DFT results

[LDA] PtAg5(10-10) surface (space group P-62m), slab thickness = 12.8 Å: average DOS within approximately ±0.2 eV of the Fermi level = 0.297 states/eV per atom
[TASK] Nb4Pt(100) surface (space group C2/m), slab thickness = 13.2 Å: average DOS within approximately ±0.2 eV of the Fermi level = 0.929 states/eV per atom
[HSE06] WMoGe2, slab model of the (11-20) surface, thickness ~10 Å, C replacing the outermost Ge atoms: average DOS within approximately ±0.2 eV of the Fermi level = 0.298 states/eV per atom
[HSEsol] YScIr (space group Pnma), (001) surface, 12.8 Å film: average DOS within approximately ±0.2 eV of the Fermi level = 0.698 states/eV per atom
[WC] YRhPO (space group P4/nmm), (101) surface, 10.5 Å film: average DOS within approximately ±0.2 eV of the Fermi level = 0.151 states/eV per atom
[HSE06] ScHf2NiCu2Al3(010) surface (space group Amm2), slab thickness = 5.6 Å: average DOS within approximately ±0.2 eV of the Fermi level = 0.593 states/eV per atom
[r2SCAN] Ti2ZnN (space group Cmcm): average DOS within approximately ±0.2 eV of the Fermi level = 0.526 states/eV per atom
[r2SCAN] Hf5Fe4Pd(101) surface (space group P4/mmm), slab thickness = 9.1 Å (remark: doubtful): average DOS within approximately ±0.2 eV of the Fermi level = 0.673 states/eV per atom, spin polarization ratio near the Fermi energy = -33.32 %, largest on-site spin moment = 2.012 μ_B